Computed values

crystal & system & method & remark & total electron impact ionisation cross-section at 70 eV [Å²] & total electron impact ionisation cross-section at 100 eV [Å²] & total electron impact ionisation cross-section at 200 eV [Å²] & total electron impact ionisation cross-section at 500 eV [Å²] & total electron impact ionisation cross-section at 1000 eV [Å²] \\
\hline
gaseous NiBr(NH2) & name: amidobromonickel & binary-encounter-Bethe (BEB) theory on G0W0 levels//ωB97X-D3(BJ) & not checked against measurements & 10.2 & 10.1 & 8.52 & 5.40 & 3.41 \\
gaseous Y(OH)(OEt)2 & name: diethoxo(hydroxo)yttrium & binary-encounter-Bethe (BEB) theory on Hartree-Fock orbitals with an ωB97M-V threshold & not checked against measurements & 19.9 & 19.9 & 16.3 & 9.81 & 6.01 \\
gaseous ScMe2(OH) & name: hydroxodimethylscandium & binary-encounter-Bethe (BEB) theory on G0W0 levels//ωB97X-D3(BJ) & not checked against measurements & 13.3 & 12.9 & 10.2 & 6.01 & 3.65 \\
gaseous AsMe2(OtBu) & name: (tert-butoxy)dimethylarsine & binary-encounter-Bethe (BEB) theory on Hartree-Fock orbitals with an ωB97M-V threshold & not checked against measurements & 21.4 & 20.8 & 16.5 & 9.66 & 5.85 \\
gaseous hmds & name: bis(trimethylsilyl)aminyl radical & binary-encounter-Bethe (BEB) theory on G0W0 levels//ωB97X-D3(BJ) & not checked against measurements & 28.3 & 27.1 & 21.0 & 12.0 & 7.24 \\
gaseous LaH2(OH) & name: dihydrido(hydroxo)lanthanum & binary-encounter-Bethe (BEB) theory on G0W0 levels//ωB97X-D3(BJ) & not checked against measurements & 9.72 & 9.19 & 7.06 & 4.06 & 2.44 \\
gaseous WClBr4 & name: tetrabromochlorotungsten & binary-encounter-Bethe (BEB) theory on G0W0 levels//ωB97X-D3(BJ) & not checked against measurements & 25.7 & 24.1 & 18.1 & 10.2 & 6.07 \\
gaseous MoCl4(NCMe) & name: (acetonitrile)tetrachloromolybdenum & binary-encounter-Bethe (BEB) theory on G0W0 levels//ωB97X-D3(BJ) & not checked against measurements & 26.1 & 25.1 & 19.5 & 11.3 & 6.80 \\
gaseous B(allyl)Me2 & name: (allyl)dimethylborane & binary-encounter-Bethe (BEB) theory on G0W0 levels//ωB97X-D3(BJ) & not checked against measurements & 16.7 & 16.1 & 12.5 & 7.26 & 4.37 \\
gaseous Cr(CO)5(PF3) & name: pentacarbonyl(trifluorophosphine)chromium & binary-encounter-Bethe (BEB) theory on Hartree-Fock orbitals with an ωB97M-V threshold & not checked against measurements; its ionization threshold is unsure & 19.0 & 20.1 & 18.1 & 11.7 & 7.41 \\
gaseous Rh(C2H4)(CO) & name: carbonyl(ethylene)rhodium & binary-encounter-Bethe (BEB) theory on G0W0 levels//ωB97X-D3(BJ) & not checked against measurements & 16.3 & 15.9 & 12.9 & 7.75 & 4.74 \\
gaseous MoCl5(SMe) & name: pentachloro(methanethiolato)molybdenum & binary-encounter-Bethe (BEB) theory on G0W0 levels//ωB97X-D3(BJ) & not checked against measurements; spin-contaminated & 29.7 & 28.3 & 21.7 & 12.4 & 7.45 \\
gaseous Mo(NtBu)2Cl2 & name: bis(tert-butylimido)dichloromolybdenum & binary-encounter-Bethe (BEB) theory on G0W0 levels//ωB97X-D3(BJ) & not checked against measurements & 39.0 & 37.9 & 29.8 & 17.4 & 10.5 \\
gaseous ScPhCl2 & name: dichloro(phenyl)scandium & binary-encounter-Bethe (BEB) theory on Hartree-Fock orbitals with an ωB97M-V threshold & not checked against measurements & 21.2 & 20.6 & 16.2 & 9.48 & 5.74 \\
gaseous B(iPr)3 & name: triisopropylborane & binary-encounter-Bethe (BEB) theory on Hartree-Fock orbitals with an ωB97M-V threshold & not checked against measurements & 26.4 & 25.7 & 20.2 & 11.8 & 7.12 \\
gaseous MoCl2(OEt) & name: dichloro(ethoxo)molybdenum & binary-encounter-Bethe (BEB) theory on G0W0 levels//ωB97X-D3(BJ) & not checked against measurements & 19.6 & 19.0 & 15.1 & 8.86 & 5.37 \\